DFT results

compound & symmetry & case & method & mean α$_{L}$ (300–1200 K) from uMLIP molecular dynamics [ppm/°C] \\
\hline
Hf1 Sc2 Se4 & Cmmm, No. 65 & temperature: 1200 & PET-MAD, by classical dynamics & 15.9 \\